| compound | space group | measured | functional | result |
|---|---|---|---|---|
| tetragonal AlH2F | P4/mmm | - | PET-MAD-S 1.6 (machine-learned potential) | volume 10.2 Å³ per atom |
| cubic Ag | Fm-3m | a = 4.086 Å (298 K), density 10.5 g/cm³ (cubic close-packed) | r2SCAN | lattice constant a 4.106 Å; density 10.35 g/cm³; mean distance to the nearest neighbour 2.903 Å |